Simulation summary

Formula & Case & Functional & Remark & Result \\
\hline
model 2 of the SiO$_2$/Si(001) interface & Si dangling bond (backed by three Si, a model of the Pb1 centre) near the interface, 1.1 Å into the Si from interface 2 & hybrid DFT (HSE06) & one site in one model; this method missed its lab check & 29Si isotropic hyperfine interaction at the main spin-bearing atom, charge state 0 -310.4 MHz \\
near-interface O vacancy in SiO$_2$/4H-SiC(1$\bar{1}$00) & 4.6 Å into the amorphous SiO2 from interface 2, at a site bonded to 2 Si & hybrid DFT (HSE06) & one site in one model; this method missed its lab check & 29Si isotropic hyperfine interaction at the main spin-bearing atom, charge state +1 -1246.1 MHz \\